Calculated properties

## ZrTiO$_4$ (P2/c)
r2SCAN+SOC results
valence spin splitting: 0.00 meV
valence spin splitting coefficient α: 0.00 eV Å
conduction spin splitting: 0.00 meV
conduction spin splitting coefficient α: 0.00 eV Å

## CdS$_2$O$_6$F$_2$ (P$\bar{3}$)
r2SCAN+SOC results
valence spin splitting: 0.00 meV
valence spin splitting coefficient α: 0.00 eV Å
conduction spin splitting: 0.00 meV
conduction spin splitting coefficient α: 0.00 eV Å

## Cs$_2$Ag$_2$ZrSe$_2$S$_2$ (C2)
r2SCAN+SOC results
valence spin splitting: 20 meV
conduction spin splitting: 0.00 meV
conduction spin splitting coefficient α: 0.11 eV Å

## Tl$_3$Y$_2$BiS$_6$ (C2/m)
r2SCAN+SOC results
valence spin splitting: 0.00 meV
valence spin splitting coefficient α: 0.00 eV Å
conduction spin splitting: 0.00 meV
conduction spin splitting coefficient α: 0.00 eV Å

## C$_{24}$H$_{10}$N$_2$Na$_2$O$_{18}$Zn$_4$ (C2/m)
r2SCAN+SOC results
valence spin splitting: 0.00 meV
valence spin splitting coefficient α: 0.00 eV Å
conduction spin splitting: 0.00 meV
conduction spin splitting coefficient α: 0.00 eV Å

## KInSiSe$_2$S (C2/m)
r2SCAN+SOC results
valence spin splitting: 0.00 meV
valence spin splitting coefficient α: 0.00 eV Å
conduction spin splitting: 0.00 meV
conduction spin splitting coefficient α: 0.00 eV Å

## Be2GeSiN4 (I-4)
r2SCAN+SOC results
valence spin splitting: 0.00 meV
conduction spin splitting: 0.00 meV

## BaAgAs (I41md)
r2SCAN+SOC results
valence spin splitting: 18 meV
conduction spin splitting: 0.00 meV
conduction spin splitting coefficient α: 0.25 eV Å

## Sr$_4$Sn$_4$O$_{11}$ (P1)
r2SCAN+SOC results
valence spin splitting: 0.00 meV
valence spin splitting coefficient α: 0.06 eV Å
conduction spin splitting: 0.00 meV
conduction spin splitting coefficient α: 0.11 eV Å

## CsSbPoO$_6$ (Imma)
r2SCAN+SOC results
valence spin splitting: 0.00 meV
valence spin splitting coefficient α: 0.00 eV Å
conduction spin splitting: 0.00 meV
conduction spin splitting coefficient α: 0.00 eV Å

## K$_2$NaCdBr$_5$ (Cmc2$_1$)
r2SCAN+SOC results
valence spin splitting: 17 meV
conduction spin splitting: 0.00 meV
conduction spin splitting coefficient α: 0.07 eV Å

## Tl2HgCl2F2 (I4/mmm)
r2SCAN+SOC results
valence spin splitting: 0.00 meV
valence spin splitting coefficient α: 0.00 eV Å
conduction spin splitting: 0.00 meV
conduction spin splitting coefficient α: 0.00 eV Å